Simulation summary

When N2H4(ads) on CH2CHCHCH2-precovered Ru(0001) with a CH2CHCHCH2 areal density of 2.0 × 10^14 cm⁻² (in-plane cell area 1.02 nm²) is calculated with optB88-vdW//rev-vdW-DF2 (remark: the same calculation in rev-vdW-DF2 missed its lab check on clean surfaces), the adsorption energy E_ads (negative = bound) is -1.20 eV and the weakening of adsorption relative to the clean surface (positive if weaker) is 0.48 eV.
When Al(Me-amd)(CH3)2 adsorbed on Al/Cu-terminated η2-CuAl(001) (axes b < c < a) (Me-amd: N,N'-dimethylacetamidinate) is calculated with optB88-vdW//rev-vdW-DF2 (remark: the same calculation in rev-vdW-DF2 missed its lab check), the adsorption energy E_ads (negative = bound) is -2.12 eV and the formation energy w.r.t. Al(s) + CH4(g) + NH3(g) + H2(g) is 2.17 eV.
We ran optB88-vdW//rev-vdW-DF2 on W(CH3)6 adsorbate on tetragonal WSi2(112) (Si termination) precovered with N(CH3)2 at 3.2 nm⁻² (in-plane cell area 1.24 nm²) (remark: the same calculation in rev-vdW-DF2 missed its lab check on clean surfaces) and found that its adsorption energy E_ads (negative = bound) is -0.83 eV and its weakening of adsorption relative to the clean surface (positive if weaker) is -0.09 eV.
We ran RPBE-D3//r2SCAN+rVV10 on N2 over chlorinated rutile TiO2(110) bearing Cl at 2.6 nm⁻² in terminal and 2.6 nm⁻² in bridging sites (molecular adsorption, coverage 0.87 nm⁻²) (remark: not checked against measurements; depends on the slab's thickness) and found that its adsorption energy (negative if bound) is -0.27 eV.
We ran r2SCAN+rVV10//rev-vdW-DF2 on Co(CO)4* on Co/Si-terminated CoSi(100) precovered with 4.3 I*/nm² (in-plane cell area 1.17 nm²) (remark: the same calculation in rev-vdW-DF2 missed its lab check on clean surfaces; it may split as it lands; the slab's lower magnetic state isn't used) and found that its adsorption energy E_ads (negative = bound) is -2.55 eV.
We ran RPBE//rev-vdW-DF2 on Al(C2H5)3 adsorbed on Al/Sc-terminated Al3Sc(111) precovered with 5.2 C2H5 per nm² (1.16 nm² cell) (remark: the same calculation in rev-vdW-DF2 missed its lab check on clean surfaces) and found that its adsorption energy E_ads (negative = bound) is 0.35 eV.
When CH4 on GaN(10-10) where each outermost Ga holds one NH2 and each outermost N holds one H (molecular adsorption, coverage 1.01 nm⁻²) is calculated with RPBE-D3//r2SCAN+rVV10 (remark: not checked against measurements), the adsorption energy (negative if bound) is -0.18 eV.
When Co(iPr-amd)2 adsorbed on Si-terminated CoSi2(111) precovered with 2.0 N(CH3)2 per nm² (1.49 nm² cell, iPr-amd: N,N'-diisopropylacetamidinate) is calculated with r2SCAN+rVV10//rev-vdW-DF2 (remark: the same calculation in rev-vdW-DF2 missed its lab check on clean surfaces; may be bound too weakly, as this method favours another spin), the adsorption energy E_ads (negative = bound) is -0.99 eV.
We ran rev-vdW-DF2 on SiH3N(CH3)2/Si-terminated Mo3Si(110) with an Mo precoverage of 17.7 nm⁻² (in-plane cell area 1.35 nm²) (remark: this method missed its lab check on clean surfaces; it may split as it lands) and found that its adsorption energy E_ads (negative = bound) is -3.51 eV and its weakening of adsorption relative to the clean surface (positive if weaker) is -1.25 eV.
When H2 adsorbed on Al-terminated Al3Ta(110) precovered with 10.0 C per nm² (1.4 nm² cell) is calculated with optB88-vdW//rev-vdW-DF2 (remark: the same calculation in rev-vdW-DF2 missed its lab check on clean surfaces; the surface itself rearranges; the layer rearranges into a lower form than its reference; may include a further rebuilding of the surface), the adsorption energy E_ads (negative = bound) is -0.06 eV and the weakening of adsorption relative to the clean surface (positive if weaker) is 0.01 eV.
We ran rev-vdW-DF2 on C2H2 adsorbed on Si-terminated ZrSi2(021) (axes c < a < b) (remark: this method missed its lab check) and found that its adsorption energy E_ads (negative = bound) is -2.54 eV and its formation energy ΔE_f with respect to gaseous CH4 and H2 is 1.97 eV.
We ran rev-vdW-DF2//r2SCAN+rVV10 on pyridine adsorbed on Ge(110), with one H on each top Ge atom (molecular adsorption, coverage 0.74 nm⁻²) (remark: not checked against measurements) and found that its adsorption energy (negative if bound) is -0.34 eV.